Calculated properties

Q: What does the RPA on the spins' coupling (on r2SCAN+U's orbitals) give for rhombohedral Mn₂FeTaO₆ (R3)?
A: The lead of parallel spins by the RPA is -59 meV per magnetic atom.

Task: estimate the the RPA on the spins' coupling (on r2SCAN+U's orbitals) result for trigonal BaCoO₂ (P3₁21).
Answer: lead of parallel spins by the RPA -75 meV per magnetic atom and coupling across one anion by the RPA -18.9 meV